## MnSn2O6 (manganese tin oxide) [Pbcn, orthorhombic], temperature: 300
Boltzmann equation in r2SCAN+U results
mean width of the phonons, as a share of their frequency, in r2SCAN+U at 300 K: 0.7 %
share of the lattice thermal conductivity that is tunnelling between modes at 300 K by the Boltzmann equation in r2SCAN+U: 2.61 %